Task: estimate the r²SCAN with HSE06's shift result for non-crystalline hafnium zinc tin gallium oxide (Hf0.3Zn0.27Sn0.25Ga0.18O1.64) (remark: a learned potential made the glass).
Answer: refractive index at 633 nm 2.014

Task: estimate the r²SCAN with HSE06's shift result for non-crystalline titanium barium zirconium hafnium oxide (Ti0.52Ba0.25Zr0.15Hf0.08O1.75) (remark: a learned potential made the glass).
Answer: calculated Tauc-plot optical bandgap 4.34 eV and refractive index at 633 nm 2.117

Q: What does r²SCAN with HSE06's shift give for non-crystalline Se-Te-Ge (23 at.% Te and 19 at.% Ge, balance Se) (remark: a learned potential made the glass; this method failed a lab check: Tauc gap, between like materials)?
A: The calculated Tauc-plot optical bandgap is 1.18 eV.

Task: estimate the r²SCAN with HSE06's shift result for non-crystalline tin silicon indium oxide (Sn0.44Si0.29In0.27O1.865) (remark: a learned potential made the glass).
Answer: calculated Tauc-plot optical bandgap 2.99 eV and refractive index at 633 nm 1.896